{"formula": "substitutionally As-doped HfS₂ (P-3m1, 5.56% of S sites, 1.7×10²¹ cm⁻³)", "case": "layered bulk, neutral dopants in a periodic supercell, undoped r2SCAN+rVV10 lattice parameters, without SOC", "xc": "TASK on r2SCAN+rVV10 geometries", "remark": "not checked against measurements; its carriers are neither clearly free nor bound; the valence band edge is ill-defined", "mean energy of the majority-spin As p level in the valence band (above the valence band edge) [eV]": -0.05, "bottom of the majority-spin As p level in the valence band (above the valence band edge) [eV]": -0.68, "top of the majority-spin As p level in the valence band (above the valence band edge) [eV]": 0.41, "filling of the majority-spin As p level in the valence band [%]": 98, "share on As of the majority-spin As p level in the valence band [%]": 30}